With PBEsol, we obtain for Nb_Ga in β-gallium oxide (C2/m, no. 12) (octahedral Ga site, charge state +1, 1 unpaired electron) an on-site force constant of Nb along the softest direction of 20.0 eV/Å², an on-site force constant of Nb along the intermediate principal axis of 24.6 eV/Å² and an on-site force constant of Nb along the stiffest direction of 32.7 eV/Å².